DFT results

Calculations on LaPb$_2$C$_{12}$F$_7$ [#1] with a learned potential, on a structure that the potential relaxed and DFT didn't yield a volume by a learned potential, on a structure that it relaxed and DFT didn't of 12.04 Å³ per atom, a formation energy by a learned potential, on a structure that it relaxed and DFT didn't of -1.389 eV per atom and an energy above rivals by a learned potential, on a structure that it relaxed and DFT didn't of 65 meV per atom.